Calculated properties

the system of one Se atom and a single unsupported 1H-MoS2 sheet without defects was studied in r2SCAN+rVV10 (remark: r2SCAN+rVV10 missed the one such barrier measured; bonds of the sheet break open; the guest pulls one of the sheet's atoms from its place; the atom probably desorbs more easily than it passes), where its penetration barrier through the sheet from the landing site equals 6.95 eV.
lone rhenium atom on a free-standing one-layer 1T-HfS2 membrane with one missing S atom in the top face was studied in rev-vdW-DF2 on r2SCAN+rVV10 geometries (remark: not checked against measurements), where its ΔE‡ for downward passage through the sheet, relative to the landing site on the upper face equals 1.45 eV and its crossing barrier from the lower face to the upper face, with the landed adatom as initial state equals 1.79 eV.
Within RPBE-D3(0) on r2SCAN+rVV10 geometries, one N atom on suspended graphene with a hexagonal hexavacancy whose 6 edge carbons are substituted with O (remark: r2SCAN+rVV10 missed the one such barrier measured; bonds of the sheet break open; only between two bound sites, not for getting free; leaving the opening costs more; partly strain, at r2SCAN+rVV10's lattice constant) is found to have a penetration barrier through the sheet from the landing site of 0.38 eV and an activation energy for passage through the sheet from the lowest-energy site of 1.49 eV.
Within r2SCAN+rVV10, lone yttrium atom on a free-standing one-layer 1T-TiS2 membrane with one missing S atom in the top face (remark: not checked against measurements) is found to have a ΔE‡ for downward passage through the sheet, relative to the landing site on the upper face of 1.68 eV and a crossing barrier from the lower face to the upper face, with the landed adatom as initial state of 1.90 eV.
isolated Zr atom on substrate-free 1T-PtSe2 single layer with a cross-layer Se vacancy pair on nearest-neighbour top and bottom sites was studied in RPBE on r2SCAN+rVV10 geometries (remark: not checked against measurements; may not be converged; assumes that the spin changes freely; leaving the opening costs more), where its penetration barrier through the sheet from the landing site equals 0.74 eV.
one Re atom on free-standing monolayer 1T-SnS2 with one S vacancy in the upper face was studied in HSE06+rVV10 on r2SCAN+rVV10 geometries (remark: not checked against measurements; a trap on the path costs more to leave; from below, a trap on the path costs more to leave), where its ΔE‡ for downward passage through the sheet, relative to the landing site on the upper face equals 0.73 eV and its crossing barrier from the lower face to the upper face, with the landed adatom as initial state equals 1.08 eV.
Within RPBE on r2SCAN+rVV10 geometries, one Sr atom on free-standing monolayer 1H-WS2 with a vacancy of one W and all its six S neighbours (remark: not checked against measurements; the empty opening is metastable; leaving the opening costs more) is found to have a penetration barrier through the sheet from the landing site of 0.94 eV.
Within rev-vdW-DF2 on r2SCAN+rVV10 geometries, isolated Nb atom on substrate-free 1T-PtSe2 single layer with a cross-layer Se vacancy pair on nearest-neighbour top and bottom sites (remark: not checked against measurements; may not be converged; a trap on the path costs more to leave) is found to have a penetration barrier through the sheet from the landing site of 0.99 eV.
Within rev-vdW-DF2 on r2SCAN+rVV10 geometries, one S atom on free-standing monolayer h-BN with a four-atom hole (one N and its three neighbours) whose 6 rim atoms are replaced by O (remark: r2SCAN+rVV10 missed the one such barrier measured; a lower path may be missing; the atom probably desorbs more easily than it passes; partly strain, at r2SCAN+rVV10's lattice constant) is found to have a penetration barrier through the sheet from the landing site of 0.91 eV.
graphene (free-standing) with a divacancy whose 4 rim atoms are N instead of C, plus one Se atom was studied in r2SCAN+rVV10 (remark: r2SCAN+rVV10 missed the one such barrier measured; the top is no saddle, but the path's highest minimum; only between two bound sites, not for getting free), where its penetration barrier through the sheet from the landing site equals 0.00 eV.
Within RPBE-D3(0) on r2SCAN+rVV10 geometries, atomic chlorine (one atom) on a freestanding monolayer h-BN nanosheet with a single N-site vacancy (the defect, once relaxed, is different on its two sides, one of which is termed upper) (remark: r2SCAN+rVV10 missed the one such barrier measured; the atom probably desorbs more easily than it passes; assumes that the spin changes freely; partly strain, at r2SCAN+rVV10's lattice constant) is found to have a ΔE‡ for passage from above, landing-site reference of 5.62 eV and a below-to-above crossing barrier from the landing site of 5.62 eV.
one Sc adatom on free-standing graphene with an alternating N,O rim-substituted divacancy (4 substituted sites) was studied in HSE06+rVV10 on r2SCAN+rVV10 geometries (remark: not checked against measurements; leaving the opening costs more), where its penetration barrier through the sheet from the landing site equals 0.71 eV.
Within RPBE on r2SCAN+rVV10 geometries, single Sr atom on Se-deficient freestanding monolayer 1H-MoSe2, one Se atom removed from the top surface (remark: not checked against measurements; assumes that the spin changes freely) is found to have a ΔE‡ for downward passage through the sheet, relative to the landing site on the upper face of 6.70 eV and a crossing barrier from the lower face to the upper face, with the landed adatom as initial state of 5.11 eV.
a lone Ca atom on free-standing trigonal-prismatic (1H) monolayer MoS2 with two O replacing the stacked S pair of one column was studied in rev-vdW-DF2 on r2SCAN+rVV10 geometries (remark: not checked against measurements; assumes that the spin changes freely), where its penetration barrier through the sheet from the landing site equals 5.46 eV.
Within rev-vdW-DF2 on r2SCAN+rVV10 geometries, one Br atom on freestanding graphene with a di-vacancy (remark: r2SCAN+rVV10 missed the one such barrier measured; bonds of the sheet break open; the atom probably desorbs more easily than it passes; partly strain, at r2SCAN+rVV10's lattice constant) is found to have a penetration barrier through the sheet from the landing site of 2.29 eV.